Calculated properties

With MACE-MPA-0 (machine-learned potential), we obtain for CaCdO6WZn [R3] a softest optical mode frequency at q = 0 (negative if unstable) of 74.82 cm^-1.
Calculations on NiAgPd2In2 [P3m1] (-1% biaxial strain in the (11-20) plane) with HSE06 hybrid DFT yield a V/N of 16 A^3/atom.
Calculations on RbSe2Yb [R-3m] with HSE06 hybrid DFT (remark: 4f levels left out) yield a calculated minimum direct band gap of 3.612 eV.
With HSE06 hybrid DFT, we obtain for Al3As3Ga4Sb4 [Imm2] a calculated band gap of 1.1 eV.
Calculations on Ag2CdCu2InSc2 [P-4m2] with r²SCAN+SOC yield a formation enthalpy of -0.3 eV/atom.
With HSE06 hybrid DFT, we obtain for Cl6FeMg [R-3] (spins alternating (10-10) planes) a largest local spin magnetic moment μ_spin of 2.282 μ_B.
Calculations on YGe3O6H3 [R3m] with mBJ yield a conduction-band effective mass of 0.97 m_0.
With HSE06 hybrid DFT, we obtain for MgLa2GeO6 [R-3] (-2% biaxial strain in the (0001) plane) a calculated minimum direct band gap of 6.208 eV, a strain energy E_s of 11.27 meV atom⁻¹ and a mean in-plane normal stress in the tension-positive convention of -7.677 GPa.
With r2SCAN meta-GGA, we obtain for Y4Pd3Pt [P4/mmm] a formation enthalpy of -1.0 eV/atom.
With MACE-MPA-0 (machine-learned potential), we obtain for MnNi6Zn [P-6m2] a formation enthalpy of -0.1 eV/atom.
Calculations on TiAu4 [I4/m] (+1% biaxial strain in the (001) plane) with HSEsol (remark: doubtful: the average over energy may be far from the value at the Fermi level itself, and can even change the other way) yield a DOS near E_F (about ±0.2 eV) of 0.296 states/eV per atom.
Calculations on CoGeMn [P63/mmc] with HSE06 hybrid DFT yield a calculated band gap of 0.0 eV.
With PET-OMAD-S (machine-learned potential), we obtain for AsAuCu2Se4 [P-42m] a softest optical mode frequency at q = 0 (negative if unstable) of 37.11 cm^-1.
With DFT (PBEsol), we obtain for Cs2La2Se3Te [P3m1] a conduction-band effective mass of 0.56 m_0.
Calculations on CuIn2Ni2 [P-3m1] with MACE-MPA-0 (machine-learned potential) (remark: without LO-TO splitting) yield an ω_max(Γ) of 202 cm^-1.
With BEEF-vdW, we obtain for AuClI2K4 [Cmmm] (remark: doubtful: it includes the strain energy of another functional's geometry) a relative energy E_rel (reference: P-1 ordering) of 4.524 meV atom⁻¹.